DFT results

Within ωB97M-V//ωB97X-D3(BJ), the gas-phase dissociation CH2FCH=CH2 → allyl + F (parent molecule: 3-fluoropropene, allyl: allyl radical) (remark: not checked against measurements) is found to have a BDE(0 K) of 4.17 eV.
the reaction HfF2(NH3)(g) → HfF(NH3)(g) + F(g) was studied in PBE0-D3(BJ)//ωB97X-D3(BJ) (remark: not checked against measurements; the spin-orbit correction may lower a closed shell slightly too much), where its BDE(0 K) equals 6.57 eV.
the gas-phase dissociation SnFCl2 → SnFCl + Cl was studied in ωB97M-V//ωB97X-D3(BJ) (remark: not checked against measurements), where its BDE(0 K) equals 1.72 eV.
the gas-phase dissociation GaFBr2 → GaFBr + Br was studied in B2GP-PLYP-D3(BJ)//ωB97X-D3(BJ) (remark: not checked against measurements), where its BDE(0 K) equals 3.52 eV.
the gas-phase dissociation Ti(NHMe)4 → Ti(NHMe)3 + NHMe was studied in ωB97M-V//ωB97X-D3(BJ) (remark: not checked against measurements), where its BDE(0 K) equals 3.36 eV.
Within CCSD(T)//ωB97X-D3(BJ), the reaction InCl3(AsH3)(g) → InCl2(AsH3)(g) + Cl(g) (remark: not checked against measurements) is found to have a BDE(0 K) of 3.91 eV.
the gas-phase dissociation BCl(NMe3) → B(NMe3) + Cl was studied in ωB97M-V//ωB97X-D3(BJ) (remark: not checked against measurements), where its BDE(0 K) equals 4.94 eV.
Within PBE0-D3(BJ)//ωB97X-D3(BJ), the gas-phase dissociation ZnMe2(NHMe2) → ZnMe2 + HNMe2 (remark: not checked against measurements) is found to have a BDE(0 K) of 0.38 eV.
the gas-phase dissociation GeH2Me → GeH2 + CH3 was studied in B2GP-PLYP-D3(BJ)//ωB97X-D3(BJ) (remark: not checked against measurements), where its BDE(0 K) equals 2.15 eV.
the gas-phase dissociation SnH2(NH2) → SnH2 + NH2 was studied in r2SCAN-D4//ωB97X-D3(BJ) (remark: not checked against measurements), where its BDE(0 K) equals 2.14 eV.
Within PBE0-D3(BJ)//ωB97X-D3(BJ), the reaction FSO3H(g) → HOSFO(g) + O(g) (parent molecule: fluorosulfonic acid) (remark: not checked against measurements) is found to have a BDE(0 K) of 4.33 eV.
Within B2GP-PLYP-D3(BJ)//ωB97X-D3(BJ), the gas-phase dissociation SH(OMe) → S(OMe) + H (remark: not checked against measurements) is found to have a BDE(0 K) of 3.14 eV.
the gas-phase dissociation Si(vinyl)Cl → SiCl + C2H3 was studied in PBE0-D3(BJ)//ωB97X-D3(BJ) (remark: not checked against measurements), where its BDE(0 K) equals 3.50 eV.
the gas-phase dissociation BMe(NEt2) → BMe + NEt2 was studied in PBE0-D3(BJ)//ωB97X-D3(BJ) (remark: not checked against measurements), where its BDE(0 K) equals 4.28 eV.
the reaction AlFBr2(g) → AlFBr(g) + Br(g) was studied in B2GP-PLYP-D3(BJ)//ωB97X-D3(BJ) (remark: not checked against measurements), where its BDE(0 K) equals 4.18 eV.
Within r2SCAN-D4//ωB97X-D3(BJ), the gas-phase dissociation GaCl3(OMe2) → GaCl2(OMe2) + Cl (remark: not checked against measurements) is found to have a BDE(0 K) of 4.36 eV.
Within CCSD(T)//ωB97X-D3(BJ), the reaction CHFBr(g) → CFBr(g) + H(g) (remark: not checked against measurements) is found to have a BDE(0 K) of 3.20 eV.
Within ωB97M-V//ωB97X-D3(BJ), the gas-phase dissociation InEt(hmds) → InEt + hmds (hmds: bis(trimethylsilyl)amido) (remark: not checked against measurements) is found to have a BDE(0 K) of 2.12 eV.
the gas-phase dissociation MgH(tBu) → MgH + tBu was studied in PBE0-D3(BJ)//ωB97X-D3(BJ) (remark: not checked against measurements), where its BDE(0 K) equals 1.81 eV.
the gas-phase dissociation MoCpCl(CO)3 → MoCp(CO)3 + Cl was studied in PBE0-D3(BJ)//ωB97X-D3(BJ) (remark: not checked against measurements), where its BDE(0 K) equals 3.08 eV.
Within PBE0-D3(BJ)//ωB97X-D3(BJ), the gas-phase dissociation SiMe(SiH3) → SiMe + SiH3 (remark: not checked against measurements) is found to have a BDE(0 K) of 2.52 eV.
Within B2GP-PLYP-D3(BJ)//ωB97X-D3(BJ), the reaction Sn(SiH3)2(g) → Sn(SiH3)(g) + SiH3(g) (remark: not checked against measurements) is found to have a BDE(0 K) of 2.24 eV.
Within PBE0-D3(BJ)//ωB97X-D3(BJ), the reaction RuCl2(CO)4(g) → RuCl(CO)4(g) + Cl(g) (remark: not checked against measurements) is found to have a BDE(0 K) of 3.04 eV.
Within CCSD(T)//ωB97X-D3(BJ), the gas-phase dissociation RuMeCl2 → RuCl2 + CH3 (remark: not checked against measurements) is found to have a BDE(0 K) of 1.91 eV.